At the PET-OMat-S (machine-learned potential) level, AlGaS2Se (Cc) shows a bulk modulus B0 of 27 GPa.